Simulation summary

According to HSE06, In on Ga's site next to Mn on Ga's site in wurtzite GaN in P63mc (charge 0, spin 2, about Cs symmetry, nucleus: Ga with 4 N at 1.92 to 1.96 Å, 3.22 Å from the atom with the most spin, mean of 2 alike) (remark: the isotropic part lacks core polarization) has an isotropic hf interaction constant a of ⁶⁹Ga of 14.4 MHz and a ⁶⁹Ga anisotropic hyperfine parameter b (A∥ = a + 2b) of 1.01 MHz. At the r2SCAN+rVV10 level, an N atom (in CH5GaN; bonded to 2 H and Ga; accepting an H bond from O) of the adsorbed product of the step O-GaMe2* + NH3 → O-GaMe(NH2)* + CH4 (earlier: GaMe3 binds at O-H and loses Me as CH4) on hydroxylated α-cristobalite SiO2(101) (single silanols, 4.9 OH/nm²) (coverage = 0.61/nm2) (remark: the product may have lower forms) shows a length of the shortest nitrogen–hydrogen bond of 1.01 Å, a longest N–H bond length of 1.02 Å, a bond distance R(N–Ga) of 1.89 Å, a H···A hydrogen-bond length (accepted from O) of 1.62 Å and a z − z(top heavy atom of the adsorbate-free surface) of 1.1 Å. At the RPBE on r2SCAN geometries level, Os migration by the vacancy mechanism in TaSi2 in P6222 (on Ta's site, paired with a vacancy of Ta) (remark: the same calculation in r2SCAN missed its lab check; an upper bound) shows an activation energy of diffusion at a fixed vacancy concentration of 5.23 eV. At the r2SCAN on HSE06 geometries level, aluminum-site silicon paired with aluminum-site zinc in wurtzite aluminum nitride (charge +1, spin 1/2, about C1 symmetry, nucleus: Al with 4 N at 1.87 to 1.90 Å, 1.9 Å from the atom with the most spin) shows an e²qQ/h of ²⁷Al of 4.37 MHz and a Voronoi spin population of the atom of -0.003 electrons. According to r2SCAN ΔSCF, an O atom (neighbours Ga at 1.83 Å (which has 4 O), Ga at 1.86 Å (4 O), Zn at 1.89 Å (4 O)) in amorphous ternary oxide containing gallium and zinc in a mole ratio of 2 to 1 (defect-free, melt-quenched sample 5) (remark: not checked against measurements; a learned potential made the glass) has a XPS chemical shift ΔE_b of the O 1s level relative to its mean in the defect-free film of 0.14 eV. According to rev-vdW-DF2, AlH(CH3) adsorbed on Al-terminated RuAl(100) precovered with 1.9 tmm per nm² (1.07 nm² cell, tmm: trimethylenemethane) (remark: this method missed its lab check on clean surfaces) has a formation energy relative to Al(s) and CH4(g) of 0.14 eV and a change in adsorption energy relative to the clean surface (positive = weaker binding) of -0.06 eV. According to r²SCAN, hafnium-site yttrium paired with hafnium-site yttrium in zircon-type hafnium silicate (minimum-energy configuration at every charge state) (remark: the pair may not be bound; not checked against measurements) has a defect relaxation volume in charge state -2 at E_F = E_VBM of 19.0 Å^3, a relaxation volume for q = -2, E_F at the CBM of 11.0 Å^3, a dE_f/dε_∥ ((001) biaxial strain, tension positive, charge state -2, E_F = E_VBM) of -362 meV/%, a lowest slope of formation energy vs. tensile strain among defect orientations, uniaxial stress along [100], charge -2, Fermi level at the valence band maximum of -173 meV/% and a formation energy change per unit tensile strain under [100] uniaxial stress, highest value over orientations, q = -2, E_F at the valence band maximum of -171 meV/%. According to RPBE on rescaled rev-vdW-DF2 geometries, inward hopping of N at the Mo (111) facet (adsorbed nitrogen at 5.8 atoms per nm² (3 per cell), only the most loosely bound atom below the surface, moving from its most favorable site at most 2.15 Å deep to the most favorable one between 2.15 and 4.3 Å deep) (remark: not checked against measurements) has a zero-point-exclusive overall barrier height of 1.50 eV. According to HSE06 (partly with r2SCAN force constants) + T-matrix and Boltzmann transport, a phosphorus interstitial in bixbyite indium oxide in #206 (1×10²⁰ cm⁻³ of defects in the +5 charge state, neglecting phonon-carrier scattering) (remark: the same calculation in r2SCAN missed its lab check on dopants that give free carriers; the defect's scattering is probably a little low; rough, as an atom is too loosely held to be harmonic) has a lattice thermal conductivity κ_L at 200 K of 6.66 W m-1 K-1, a lattice thermal conductivity κ_L at 400 K of 4.56 W m-1 K-1 and a lattice thermal conductivity κ_L at 600 K of 3.69 W m-1 K-1. At the r²SCAN level, a hydrogen interstitial in cubic calcium fluoride (charge +1, D2h symmetry, local vibrational mode: the 3rd highest of 3, a bend or wag of H across its bonds to F and F) shows a proportion of the vibrational mode's kinetic energy localised on the hydrogen of the defect of 0.94, a normalized kinetic energy distribution (KED) weight in the mode for a neighboring F atom 1.12 Å away from the defect's H of 0.03, a normalized kinetic energy distribution (KED) weight in the mode for a neighboring F atom 1.13 Å away from the defect's H of 0.03 and an angle between ⟨110⟩ and the displacement of the defect H atom of 0 °. At the optB88-vdW on rev-vdW-DF2 geometries level, an ordered monolayer of the sulfonic acid C12H26O3S (R-SO3H → RSO3* + ½ H2, R = dodecyl) on clean Cu(100) single-crystal surface (grafting density 5.26 molecules/nm², 2 per simulation cell) (remark: this kind of calculation missed its lab check; such changes were mostly too negative; noisy by about 0.05 eV) shows a coating-induced work function change of -0.55 eV. At the rev-vdW-DF2 level, an ordered monolayer of the phosphonic acid C12H27O3P (R-PO(OH)2 → RPO3H* + ½ H2, R = dodecyl) on clean TiC(100) surface (grafting density 3.06 molecules/nm², 2 per simulation cell) (remark: this kind of calculation missed its lab check; such tilts were far too large) shows a mean chain tilt from the substrate normal of 58 °. At the r²SCAN level, an In atom (bonded to 6 O; 3.72 Å from the defect) at interstitial H (charge -1; as H on metal; nearest metals Ga at 1.6 Å, In at 2.8 Å, In at 3.1 Å, In at 3.3 Å and Ga at 3.3 Å) in amorphous In-Ga-Zn-O (In:Ga:Zn = 4:1:1) (remark: such values missed their lab check, which had only other elements; a learned potential made the glass; usually not the lowest form at this charge) shows a C_Q(¹¹⁵In) of -216 MHz and an asymmetry parameter of the nuclear quadrupole interaction of 0.67. According to ωB97M-V/SMD//B3LYP-D4, INT2 of the aqueous Br2 oxidation of the In-P bond in the In(OH)2(H2O)-PH2 cluster model of InP (3 further explicit waters, etchant at 1 mol/L, multistep oxidation; at this point: with the bond whole and no new group other than water on the metal after the oxidant has split) has a Wiberg bond order (WBO) of the indium–phosphorus bond to the leaving group of 0.35, a partial charge on the central In from IAO population analysis of 1.47 e and a net atomic charge of the leaving P from IAO population analysis of 0.33 e. According to r²SCAN, an O atom (bonded to 1 In, 1 Ga and 2 Zn; 2.47 Å from the defect) at an O vacancy holding one H (charge +1; as H on metal; the missing O was bonded to 2 Ga and 2 Zn; nearest metals Ga at 1.8 Å, Ga at 1.9 Å, Zn at 2.5 Å, Zn at 2.7 Å and Zn at 3.3 Å) in amorphous In-Ga-Zn-O (In:Ga:Zn = 1:1:4) (remark: not checked against measurements; a learned potential made the glass; includes a lasting rearrangement of the glass; without the cell's charged background, about 0.2 eV higher per unit of positive charge; with the core hole its sign may differ) has an O 1s BE shift (initial state only) vs. mean O BE of the defect-free film of 0.29 eV and an O 1s binding energy shift without final-state effects, relative to the same atom in the absence of the defect of 0.36 eV. At the r²SCAN level, copper dialuminide in #140 (C16, tension ∥ [001], all other σ_ij = 0) shows a transverse strain ε_[100] under an applied tensile strain of 1% of -0.2 %, a transverse strain ε_[100] under an applied tensile strain of 2.5% of -0.6 %, a transverse strain ε_[100] under an applied tensile strain of 5% of -1.2 %, a transverse strain ε_[100] under an applied tensile strain of 5.6% of -1.4 %, a transverse strain ε_[100] under an applied tensile strain of 6.2% of -1.6 % and a transverse strain ε_[100] under an applied tensile strain of 6.9% of -1.9 %.